DFT results

As$_4$CdGa$_2$Si (space group I$\bar{4}$2m, #121)
functional: HSE06
mean atomic volume: 23 Å³ per atom

HfIn2 (space group Cmmm), (010) surface, 13.5 Å film
functional: AM05
calculated energy gap: 0.0 eV

AlAs$_3$B$_3$P (space group Pm, #6), neutral arsenic on the phosphorus site, periodic cell with 32 atoms
functional: GFN1-xTB (tight binding)
N(E) within ~0.4 eV of E$_F$: 0.011 states/eV per atom

La$_2$N$_2$Pt (space group I4/mmm, #139)
functional: PBEsol
remark: without LO-TO splitting
ω$_{max}$(Γ): 549 cm-1

Al$_2$BP$_3$(100) slab (space group Imm2, #44), film thickness 5.4 Å
functional: HSE12s
calculated energy gap: 0.8 eV

CuS$_3$SrY (space group P2$_1$/m, #11)
functional: r2SCAN+D3(BJ)
remark: doubtful
effective mass of electrons: 0.54 m₀

Si$_2$Ti$_3$ (space group P4/mbm, #127), tungsten replacing titanium (4-fold site), 1 out of 18
functional: r2SCAN+rVV10
N(E) within ~0.4 eV of E$_F$: 0.649 states/eV per atom

LaIrZn11 (space group P-1), neutral Ir-on-Zn antisite (next to 10 Zn), 26-atom cell, from the pure elements
functional: SevenNet-l3i5 (machine-learned potential)
ΔE$_f$: -1.0 eV

O$_6$PtSr$_2$Ti (space group I4/m, #87), gallium replacing platinum, 1 out of 4
functional: HSE06
remark: doubtful: it includes the strain energy of another functional's geometry
substitution energy: -2.3 eV

AgCrFO$_3$ (space group C2/m, #12), two-dimensional (2D) nanosheet, 2-layer
functional: r2SCAN+D3(BJ)
valence band maximum below the vacuum level: 7.6 eV

SmH$_2$ (samarium dihydride) (space group Fm$\bar{3}$m, #225)
functional: r2SCAN
net magnetic moment μ: 2.0 μB per atom

SnZnS2, Cu substituting for Zn in a sheet, 1 in 8
functional: r2SCAN
remark: doubtful
E$_{vac}$ − E$_{CBM}$: 5.7 eV

ordered W$_{0.5}$Mo$_{0.5}$Si(110) slab (space group P4mm, #99), film thickness 13.4 Å
functional: r2SCAN+SOC
work function φ: 4.5 eV

W3Mo13 (space group Amm2), neutral Mo-on-W antisite (next to 7 Mo and 1 W), 32-atom cell
functional: r2SCAN
average nearest-neighbor outward relaxation at the defect site: -0.002 Å
maximum host-atom displacement Δr$_{max}$: 0.003 Å

Co$_2$Ga$_4$IrNi(10$\bar{1}$0) slab (space group R$\bar{3}$m, #166), film thickness 3.6 Å
functional: HSEsol
calculated energy gap: 0.0 eV

Al$_4$AuPt$_3$Y$_2$ (space group P$\bar{4}$m2, #115), nickel replacing platinum (4-fold site), 1 out of 12
functional: r2SCAN
a-axis length: 4.214 Å
cell length c: 10.42 Å
average nearest-neighbor distance at the 4-coordinate dopant site: 2.469 Å
relative change in mean atomic volume: -0.613 %

Sr2MgS3 (space group P-3m1), (10-10) surface, 7.0 Å film
functional: HSE06
E$_{vac}$ − E$_{CBM}$: 2.3 eV

O$_6$RaSb$_2$(10$\bar{1}$1) slab (space group P$\bar{3}$1m, #162), film thickness 11.0 Å
functional: HSEsol
calculated energy gap: 4.1 eV

La4Y4BiSb3 (space group I4mm)
functional: HISS
N(E) within ~0.4 eV of E$_F$: 0.618 states/eV per atom
energy of mixing ΔE$_{mix}$ (reference states: LaYBi and LaYSb, both in space group P4/nmm): 1.189 meV per atom

Ti2Sn (space group Cmcm), (001) surface, 4.4 Å film
functional: PBEsol
work function φ: 4.2 eV

HfNiPtZn (space group I$\bar{4}$m2, #119), zirconium replacing hafnium, 1 out of 8
functional: r2SCAN
substitution energy: 0.1 eV

Sc2NiIn (space group P4/mmm), (110) surface, 4.5 Å film
functional: r2SCAN
N(E) within ~0.2 eV of E$_F$: 0.688 states/eV per atom

AlV$_3$Zn$_3$(0001) slab (space group P6$_3$/m, #176), film thickness 10.9 Å
functional: PBEsol
work function φ: 4.5 eV

CsGaHg$_2$Se$_4$, (001) thin film, slab thickness of about 9 Å, indexed in the ordered cell, Hg atoms nearest the surface replaced with Cd
functional: PBEsol
calculated energy gap: 1.7 eV

F$_6$RhSr(11$\bar{2}$0) slab (space group R$\bar{3}$m, #166), film thickness 3.6 Å
functional: PBEsol+SOC
remark: doubtful: it includes the strain energy of another functional's geometry
surface formation energy: 0.2 J/m^2

NbSn5 (space group Pmma)
functional: r2SCAN
N(E) within ~0.4 eV of E$_F$: 0.432 states/eV per atom

Ga$_2$TiZr$_2$ (space group P4/mbm, #127)
functional: BEEF-vdW
calculated energy gap: 0.0 eV

K$_2$NbO$_4$Rb (space group I$\bar{4}$2m, #121)
functional: PBEsol
lowest optical phonon frequency at Γ (imaginary shown as negative): 63.11 cm-1
average high-frequency dielectric constant: 2.622
n$_∞$ (orientational average): 1.619
optical anisotropy Δn (n$_e$ − n$_o$): -0.021

GaMn$_2$Mo(110) slab (space group Fm$\bar{3}$m, #225), film thickness 8.2 Å
functional: PBEsol+DMFT
calculated energy gap: 0.0 eV

YInV2O8 (space group I-4m2), (100) surface, 10.5 Å film
functional: PBEsol
surface formation energy: 0.5 J/m^2

scheelite-type caesium pertechnetate(001) slab (space group I4$_1$/a, #88), film thickness 13.9 Å
functional: LDA
remark: doubtful: it includes the strain energy of another functional's geometry
surface formation energy: 0.2 J/m^2

ZrS$_3$ (zirconium trisulphide) (space group P2$_1$/m, #11), tin replacing zirconium, 1 out of 8
functional: r2SCAN+D3(BJ)
a-axis length: 5.142 Å
unit-cell edge length b: 3.669 Å
cell length c: 9.096 Å
average nearest-neighbor distance at the 8-coordinate dopant site: 2.765 Å
relative change in mean atomic volume: 2.293 %